First-principles data

Calculations on vacancy-mediated migration of Be in orthorhombic molybdenum mononitride [Pnma] (replacing molybdenum, paired with a molybdenum vacancy, axes b < c < a, rich limits from the pure elements or spontaneous vacancy formation, competing compounds not considered) with PBEsol on r²SCAN geometries (remark: the same calculation in r2SCAN missed its lab check; the perfect host can distort, which makes this less sure; a structure wasn't relaxed in its final electronic state; diffusion in real samples may be far faster) yield an activation energy of diffusion with equilibrium vacancies (Mo-rich) of 3.31 eV and an activation energy of diffusion with equilibrium vacancies (N-rich) of 2.24 eV. With RPBE on r²SCAN geometries, we obtain for vacancy-mediated migration of W in cubic trinickel silicide [Pm-3m] (Ni-substitutional, in a pair with V_Ni, rich limits at Δμi = 0 or zero vacancy formation energy, whichever is reached first, without other compounds) (remark: the same calculation in r2SCAN missed its lab check; an upper bound; diffusion in real samples may be far faster) an activation energy of diffusion with equilibrium vacancies (Ni-rich) of 2.07 eV and an activation energy of diffusion with equilibrium vacancies (Si-rich) of 1.50 eV. With optB86b-vdW on r²SCAN geometries, we obtain for vacancy-mediated migration of Rh in cubic hafnium(IV) carbide [Fm-3m] (C-substitutional, in a pair with V_C, rich limits at Δμi = 0 or zero vacancy formation energy, whichever is reached first, without other compounds) (remark: the same calculation in r2SCAN missed its lab check; diffusion in real samples may be far faster) an activation energy of diffusion with equilibrium vacancies (Hf-rich) of 2.87 eV and an activation energy of diffusion with equilibrium vacancies (C-rich) of 4.28 eV. Calculations on vacancy-mediated migration of Nb in tetragonal copper dialuminide [I4/mcm] (Al-substitutional, in a pair with V_Al, rich limits at Δμi = 0 or zero vacancy formation energy, whichever is reached first, without other compounds) with optB86b-vdW on r²SCAN geometries (remark: the same calculation in r2SCAN missed its lab check; diffusion in real samples may be far faster) yield an activation energy of diffusion with equilibrium vacancies (Cu-rich) of 1.83 eV and an activation energy of diffusion with equilibrium vacancies (Al-rich) of 2.07 eV. With r2SCAN, we obtain for vacancy-mediated migration of Rh in tetragonal titanium trialuminide [I4/mmm] (from Rh_Al plus V_Al, ground-state pair has Rh moved to the Ti sublattice, rich-limit chemical potentials from the elements or vanishing vacancy formation energy, competing compounds neglected) (remark: this method missed its lab check; diffusion in real samples may be far faster) an activation energy of diffusion with equilibrium vacancies (Ti-rich) of 2.90 eV and an activation energy of diffusion with equilibrium vacancies (Al-rich) of 3.48 eV. With PBEsol on r²SCAN geometries, we obtain for vacancy-mediated migration of Hf in hexagonal molybdenum monocarbide [P-6m2] (Mo-substitutional, in a pair with V_Mo, rich limits at Δμi = 0 or zero vacancy formation energy, whichever is reached first, without other compounds) (remark: the same calculation in r2SCAN missed its lab check; diffusion in real samples may be far faster) an activation energy of diffusion with equilibrium vacancies (Mo-rich) of 9.02 eV and an activation energy of diffusion with equilibrium vacancies (C-rich) of 8.57 eV. With RPBE on r²SCAN geometries, we obtain for vacancy-mediated migration of Pt in hexagonal zirconium [P63/mmc] (substitutional on the Zr site, paired with V_Zr) (remark: the same calculation in r2SCAN missed its lab check on differences between solutes) an activation energy of diffusion with equilibrium vacancies of 2.70 eV and an activation energy of diffusion at a fixed vacancy concentration of 0.65 eV. With PBEsol on r²SCAN geometries, we obtain for vacancy-mediated migration of Ga in trigonal divanadium nitride [P-31m] (at a V lattice site with a paired V vacancy, rich limits bounded by the pure elements or by spontaneously forming vacancies, no competing compounds included) (remark: the same calculation in r2SCAN missed its lab check; diffusion in real samples may be far faster) an activation energy of diffusion with equilibrium vacancies (V-rich) of 5.49 eV and an activation energy of diffusion with equilibrium vacancies (N-rich) of 3.80 eV. With PBEsol on r²SCAN geometries, we obtain for vacancy-mediated migration of La in orthorhombic titanium monosilicide [Pnma] (replacing silicon, paired with a silicon vacancy, axes b < c < a, rich limits from the pure elements or spontaneous vacancy formation, competing compounds not considered) (remark: the same calculation in r2SCAN missed its lab check; diffusion in real samples may be far faster) an activation energy of diffusion with equilibrium vacancies (Ti-rich) of 2.20 eV and an activation energy of diffusion with equilibrium vacancies (Si-rich) of 3.91 eV. With r2SCAN, we obtain for vacancy-mediated migration of Sb in cubic nickel monoaluminide [Pm-3m] (Al-substitutional, in a pair with V_Al, rich limits at Δμi = 0 or zero vacancy formation energy, whichever is reached first, without other compounds) (remark: this method missed its lab check; an upper bound; diffusion in real samples may be far faster) an activation energy of diffusion with equilibrium vacancies (Ni-rich) of 2.64 eV and an activation energy of diffusion with equilibrium vacancies (Al-rich) of 3.70 eV. With PBEsol on r²SCAN geometries, we obtain for vacancy-mediated migration of Mg in hexagonal AlTi2N [P63/mmc] (substitutional on the Al site, paired with V_Al) (remark: the same calculation in r2SCAN missed its lab check; diffusion in real samples may be far faster) an activation energy of diffusion with equilibrium vacancies (against bulk Al) of 3.99 eV. Calculations on vacancy-mediated migration of Mg in hexagonal AlTa2C [P63/mmc] (substitutional on the Al site, paired with V_Al) with RPBE on r²SCAN geometries (remark: the same calculation in r2SCAN missed its lab check; diffusion in real samples may be far faster) yield an activation energy of diffusion with equilibrium vacancies (against bulk Al) of 3.56 eV.